Computed values

rVV10 predicts that Hf3Se2 [#139] has a cell volume per atom of 22.0 Å^3/atom. r2SCAN gives In2GaAsSb2 [#22] a cell volume per atom of 24.6 Å^3/atom. r2SCAN-L gives Sr2SH2 [#164] a cell volume per atom of 20.9 Å^3/atom. PBEsol gives PrCoGe3 [I4mm] a cell volume per atom of 17.5 Å^3/atom.